Computed values

hydroxylated α-cristobalite SiO₂(101) (single silanols, 4.9 OH/nm²), reaction Si-O-H* + Ti(OMe)4 → Si-O-Ti(OMe)3* + MeOH (next cycle's ligand exchange; following O-H* + SiCl4 → O-SiCl3* + HCl and then O-SiCl3* + H2O → O-SiCl2(OH)* + HCl and then O-SiCl2(OH)* + H2O → O-SiCl(OH)2* + HCl and then O-SiCl(OH)2* + H2O → O-Si(OH)3* + HCl; the grafted Si is bonded to one O of the surface), 1.63 nm² supercell | r²SCAN+rVV10 (remark: this method missed its lab check on barriers) | transition-state energy above the adsorbed reactants 0.29 eV | ETS relative to the separated reactants -0.98 eV | reverse energy barrier from the product state before desorption 0.42 eV | overall kinetic barrier (largest E_later − E_earlier over all pairs of states, counting desorption) 0.80 eV
non-crystalline In-Zn oxide of metal composition In:Zn = 5:1, In atom (bonded to 5 O and 1 H; to 6 O without the defect; 2.29 Å from the defect) at an O vacancy holding one H (charge +1; as H on metal; the missing O was bonded to 4 In; nearest metals In at 2.0 Å, In at 2.4 Å, In at 2.5 Å, In at 2.7 Å and Zn at 3.1 Å) | r2SCAN (remark: such values missed their lab check, which had only other elements; a learned potential made the glass) | ¹¹⁵In nuclear quadrupole coupling constant (C_Q) 226 MHz | EFG asymmetry parameter η 0.54
acetic acid adsorbed on hydroxylated tetragonal SrTiO3(001), SrO-ended, with 3.3 OH that bridge two Sr and 3.3 lattice OH per nm², coverage 0.83 per nm², reacted: split into C2H3O2 (on Sr) and H (on O), 1 O-H bond opened | RPBE-D3//r²SCAN+rVV10 (remark: not checked against measurements; the real surface's reconstruction is left out; the surface is metastable, as it has a lower form; other products may be lower) | reactive adsorption energy relative to the gas-phase molecule (negative = exothermic) -1.80 eV
zinc-blende InP (space group F-43m), Be on In's site next to Mg on In's site, in its lowest form at each charge | DD-r²SCAN | minimum principal component of the elastic dipole tensor for q = 0 (positive = expansive) -8.8 eV | median of the three elastic dipole tensor eigenvalues for the defect with charge 0 (positive when the crystal tends to expand) -4.3 eV | P1 in the 0 charge state (elastic dipole principal values ordered P1 ≥ P2 ≥ P3, positive for dilatation of the crystal) -1.5 eV
interstitial H near the interface of nitrided SiO2 on Si(110), 9.4 Å into the Si from interface 1, bonded to 2 Si at charge +1, bonded to 1 Si at charge -1, Fermi level at the VBM of Si, against H2 molecules | r2SCAN (remark: one site in one model; not checked against measurements) | E_f (q = +1) 1.01 eV | E_f (q = 0) 1.62 eV
h-BN (space group P6₃/mmc, no. 194), N_B, at the measured lattice, charge -1, spin 1/2, about Cs symmetry, nucleus: B with 3 N at 1.45 to 1.48 Å, 2.5 Å from the atom with the most spin, mean of 2 alike | PBEsol on HSE06 geometries (remark: a lower, rearranged state exists) | isotropic component of the boron-11 hyperfine interaction 10.6 MHz | b(¹¹B) (A∥ = a + 2b) 2.69 MHz | ¹¹B quadrupolar coupling constant CQ 3.01 MHz | net spin within the atom's Voronoi cell 0.042 electrons
HfZrO4 (space group Pc), Ag on Hf's site, polar orthorhombic phase, Hf and Zr in alternate (001) planes, charge +1, spin 1, about C1 symmetry, nucleus: Ag with 5 O at 1.98 to 2.52 Å, part of the defect, 2.52 Å from the atom with the most spin | r²SCAN on HSE06 geometries (remark: a lower, rearranged state exists) | net spin within the atom's Voronoi cell 0.099 electrons
gaseous Re(HCOO)Cl4 | PW6B95-D3(BJ)//ωB97X-D3(BJ) (remark: the singlet is spin-contaminated, so the true gap may be twice this; strong spin-orbit coupling is left out) | singlet–triplet energy difference (singlet minus triplet) 25.7 kJ/mol
CH₂CHCH₂(ads) → CH₂CHCH(ads) + H(ads) on Al-terminated NiAl(100) | harmonic transition-state theory on optB88-vdW//rev-vdW-DF2 (remark: the same calculation in rev-vdW-DF2 missed its lab check on barriers) | log10 of the forward rate constant in s⁻¹ at 200 °C 1.4 | log10 of the forward rate constant in s⁻¹ at 300 °C 3.6 | log10 of the forward rate constant in s⁻¹ at 400 °C 5.1 | log10 of the reverse reaction rate per site in s⁻¹ at unit coverages and 300 °C 2.0
reaction AlH2(N(CH3)2)* → AlH2* + N(CH3)2* on Al/Cu-terminated θ-CuAl2(101) | harmonic transition-state theory on RPBE//rev-vdW-DF2 | log10 of the forward rate constant in s⁻¹ at 200 °C 7.2 | log10 of the forward rate constant in s⁻¹ at 300 °C 8.4 | log10 of the forward rate constant in s⁻¹ at 400 °C 9.1 | log10 of the reverse reaction rate per site in s⁻¹ at unit coverages and 300 °C 10.2 | log10 of the reactive uptake coefficient per gas-surface collision at T = 300 °C -0.9
amorphous mixed oxide of indium, gallium and zinc in the atomic proportions 1:1:2, O atom (neighbours Ga at 1.86 Å (which has 4 O), In at 2.09 Å (5 O), In at 2.19 Å (6 O); 2.49 Å from the defect) at interstitial H (charge -1; as H on metal; nearest metals Zn at 1.6 Å, In at 1.9 Å, Ga at 2.5 Å, Ga at 3.0 Å and Ga at 3.4 Å) | LAK on r²SCAN geometries (remark: such values missed their lab check; a learned potential made the glass; usually not the lowest form at this charge; includes a lasting rearrangement of the glass) | ¹⁷O NMR quadrupolar coupling parameter C_Q 4.79 MHz | EFG asymmetry parameter η 0.36
rutile SnO₂ (space group P4₂/mnm, no. 136), Co_Sn, charge +1, spin 1, about C2v symmetry, nucleus: O with 1 Co at 1.99 Å and 2 Sn at 2.28 Å, 1.99 Å from the atom with the most spin | DD-PBE0 on HSE06 geometries (remark: the ground state is unsure) | ¹⁷O isotropic hyperfine coupling constant -28.2 MHz | uniaxial hyperfine constant b of the oxygen-17 nucleus (A∥ = a + 2b) -64.0 MHz | ¹⁷O quadrupole coupling constant -11.7 MHz | net spin within the atom's Voronoi cell 0.861 electrons
bare θ-TaN(0001), ending in Ta, C atom (in C5HF6O2; bonded to H and 2 C, and to 2 Ta of the surface) of reacted hexafluoroacetylacetone (enol) (split into C5HF6O2 (on Ta) and H (on Ta)), surface coverage 1.12 nm⁻² | PBEsol ΔSCF on r²SCAN+rVV10 geometries (remark: not checked against measurements; the surface is metastable, as it has a lower form; other products may be lower) | core-level C 1s binding-energy shift (relative to C bonded to H and 2 C in gaseous Hhfac, after adding the adsorbate-free surface's work function) -1.82 eV
amorphous Ga-Zn oxide (Ga:Zn = 1:1), Ga atom (bonded to 4 O; to 5 O without the defect; 2.63 Å from the defect) at an O vacancy (charge +2; the missing O was bonded to 2 Ga and 1 Zn; nearest metals Zn at 1.6 Å, Ga at 2.2 Å, Ga at 2.6 Å, Zn at 3.2 Å and Ga at 3.3 Å) | r2SCAN (remark: such values missed their lab check; a learned potential made the glass; includes a lasting rearrangement of the glass) | gallium-71 quadrupolar coupling C_Q 15.2 MHz | EFG asymmetry parameter η 0.67
β-SiC, Mn_Si, 3C polytype, charge -2, spin 5/2, about Td symmetry, nucleus: Mn with 4 C at 2.06 Å, part of the defect and with the most spin | r²SCAN on HSE06 geometries (remark: not checked against measurements) | e²Qq/h (⁵⁵Mn) 0.00 MHz
dissociation of adsorbed OC(O)CC(O)O into adsorbed OC(O)CCO and O on Ir(100) | rev-vdW-DF2 (remark: the saddle has no imaginary mode on a rigid slab) | dTS(C-O), breaking bond 3.32 Å | transition-state net Bader charge of the adsorbate -1.40 e | zero-point energy correction to the forward activation energy -0.06 eV
hydrogen interstitial (H_i) in the vicinity of the monolayer MoS₂/a-SiO₂ interface, 0.4 Å from interface 1 on the monolayer MoS₂ side, q = +1: bonded to 1 O, q = -1: bonded to 1 S | HISS (remark: one site in one model; includes a wider rearrangement of the stack; its depth differs with its charge; the same calculation in HSE06 missed its lab check) | trap level Et(+1/-1) measured from EV of the MoS₂ monolayer 1.82 eV
solid Fe(C12H28N2)Cl2 (C12H28N2 has SMILES CN(CCN(C)C(C)(C)C)C(C)(C)C), molecular crystal, space group C2/c, 2 formula units per primitive cell | rev-vdW-DF2 (remark: this method missed its lab check on differences between like compounds; this functional's sublimation energies depend on the pseudopotentials) | static-lattice sublimation energy 144.4 kJ/mol | enthalpy of sublimation at 298 K, estimated as the static sublimation energy minus 2RT 139.5 kJ/mol | ΔE (crystal → unrelaxed gas-phase molecules) 151.1 kJ/mol | molecular relaxation energy (gas-phase minimum minus isolated molecule at its crystal geometry) -6.7 kJ/mol
corundum (Al₂O₃), Zn_Al-Zn_Al associate, charge 0, spin 1, about Ci symmetry, nucleus: Al with 6 O at 1.84 to 2.00 Å, 1.85 Å from the atom with the most spin, mean of 2 alike | r²SCAN on HSE06 geometries (remark: HSE06, which gave the structure, may spread the hole too far) | ²⁷Al nuclear quadrupole coupling constant (NQCC) 2.66 MHz | net spin within the atom's Voronoi cell -0.004 electrons
polar orthorhombic HfO₂ (space group 29) with a cation-site Ti fraction of 12.5%, film orientation (001), biaxial strain +2%, one Hf₂₈Ti₄O₆₄ SQS, switching path: uniform, via tetragonal | LDA (remark: not checked against measurements; the tetragonal structure is distorted) | total energy change on polarization reversal with the dopant configuration frozen 3.6 meV per formula unit | c-axis spontaneous polarization, half the polarization change on switching 48.6 μC cm⁻²
the reaction Al(CH3CH(CH2)CH3)3(g) + Ru(tmm)(CO)3(g) → RuAl(s) + 3 CH3C(CH2)CH3(g) + 4/3 CH3CCH(g) + 3 CO(g) + 11/6 H2(g), tmm: trimethylenemethane | ωB97M-V with measured sublimation enthalpies and rev-vdW-DF2's formation energy of the solid (remark: this method missed its lab check) | ΔH(298 K) of reaction 3.54 eV
aqueous cleavage of the Si-O bond of Si(OSi(OH)3)F2-OSi(OH)3 (a cluster model of SiO2) by HF2⁻, 3 additional explicit H₂O, etchant at 1 mol L⁻¹, associative reaction path | ωB97M-V/SMD//B3LYP-D4 (remark: this method missed its lab check) | free energy of the pre-reaction complex with respect to the isolated reactants at 25 °C -9.0 kJ/mol | Gibbs energy of activation Δ‡G for TS1 measured from the isolated reactants (formation of the Si-F bond, 25 °C) 18.2 kJ/mol | free energy of intermediate 1 (adduct) at 25 °C with respect to the separated reactants -11.3 kJ/mol | ΔG_TS2 (Si-F bond forming + H transfer, T = 25 °C, relative to the free reactants) 7.3 kJ/mol | relative Gibbs energy of the adduct INT2 (25 °C, separated reactants as zero) -12.4 kJ/mol | ΔG(INT3, adduct) vs. separated reactants at 25 °C -23.1 kJ/mol
hydroxylated monoclinic ZrO2(-111), with 4.5 bridging OH per nm², N atom (in C4H13N2Si; bonded to 2 C and Si, and to Zr of the surface) of the adsorbed product of the step O-H* + SiH(NMe2)3 → O-SiH(NMe2)2* + HNMe2, coverage 0.75 per nm² | HSE06 ΔSCF on r²SCAN+rVV10 geometries (remark: not checked against measurements; the product may have lower forms) | chemical shift ΔEb of the N 1s core level relative to N with 2 C and one Si as bonded neighbours in an isolated HSi(NMe2)3 molecule 0.08 eV
non-crystalline Ga-Zn oxide of metal composition Ga:Zn = 2:1, Ga atom (bonded to 4 O at 1.85 to 1.91 Å), defect-free quenched configuration #6 | r²SCAN with semicore states (remark: such values missed their lab check; a learned potential made the glass) | gallium-71 quadrupolar coupling C_Q 22.7 MHz
bare Pt(111), adsorbed product of the step OH* → O* + H* (earlier: OH is adsorbed alone), coverage 0.94 per nm² | r²SCAN on r²SCAN+rVV10 geometries (remark: the program warned about the relaxation's electronic state; the product may have lower forms) | work function of the adsorbate-covered surface 5.78 eV
Hf_1 on Ni(100) | RPBE (remark: the same calculation in r2SCAN+rVV10 missed its lab check on barriers) | Ea for hopping along the fast-diffusion direction 0.678 eV | exchange diffusion barrier with a surface atom 1.049 eV
SiCl(CH₃)₃ + CH₃ → SiCl(CH₂)(CH₃)₂ + CH₄ (abstraction, gas phase) | CCSD(T)//ωB97X-D3(BJ) | ΔHr(T = 298 K) -11.7 kJ/mol
Hf-N cleavage by aqueous HF₂⁻ etchant on surface-oxidized Hf nitride (surface cluster model HfF₃-NH₂), 1 M etchant, 3 more waters treated explicitly, bond from the metal to the incoming group forms first | ωB97M-V/SMD//B3LYP-D4 (remark: this method missed its lab check; includes the metal's uptake of water; the metal may hold too few waters) | free energy of the pre-reaction complex with respect to the isolated reactants at 25 °C -154.3 kJ/mol | free energy of TS1 (Hf–F formation with H transfer) relative to the isolated reactants at 25 °C -128.8 kJ/mol | G_rel of the 1st intermediate (intact bond, new metal-bound group other than H2O, T = 25 °C, referenced to separated reactants) -189.9 kJ/mol | ΔG of TS2 vs. separated reactants (Hf–F formation, 25 °C) -165.5 kJ/mol | free energy of intermediate 2, with the bond unbroken and a new non-aqua ligand on the metal centre, relative to the isolated reactants at 25 °C -227.4 kJ/mol | ΔG‡ for Hf-N bond cleavage via TS3 measured from the separated reactants at 25 °C -182.3 kJ/mol
amorphous mixed oxide of indium, gallium and zinc in the atomic proportions 2:1:3, In atom (bonded to 6 O; 2.68 Å from the defect) at interstitial H (charge +1; as a hydroxyl; nearest metals In at 2.7 Å, In at 2.8 Å, Zn at 2.8 Å, Zn at 2.8 Å and Ga at 3.1 Å) | r2SCAN (remark: not checked against measurements; a learned potential made the glass; includes a lasting rearrangement of the glass; without the cell's charged background, about 0.2 eV higher per unit of positive charge; with the core hole its sign may differ) | initial-state In 1s core-level shift (CLS) from the mean In binding energy in the defect-free film 0.35 eV | ΔEB(In 1s, initial state) with respect to the same site in the defect-free cell 0.14 eV
polar orthorhombic (Pca21) HfO2 with Y on 6.25% of the cation sites and W on 3.12% of the cation sites, stress-free, one quasi-random Hf29Y2WO64 cell, uniform polarization reversal through the tetragonal structure | r²SCAN+rVV10 | transition-state volume per cation 33.41 Å3 | calculated band gap Eg (at the transition state) 3.1 eV
Cl-covered Ge(110), reaction SiH3(g) + Cl* → SiH3Cl(g) (abstraction by a radical) at a surface Ge atom, 1.36 nm² surface cell | rev-vdW-DF2//r²SCAN+rVV10 (remark: r2SCAN+rVV10 missed its lab check on barriers; includes the strain of a crowded layer; no saddle was found) | overall kinetic barrier for reaction and desorption (largest cumulative climb between any state and a later one) 0.36 eV
hydroxylated monoclinic HfO₂(1̄11) with terminal and bridging OH densities of 2.3 and 2.3 nm⁻² respectively, band of the umbrella of CH3 bonded to Al (one mode per cell) at the reacting site after the step O-H* + AlMe3 → O-AlMe2* + CH4, cell area 1.3 nm² | PBEsol (remark: not checked against measurements; the product may have lower forms) | out-of-plane IR intensity per cell 17 km/mol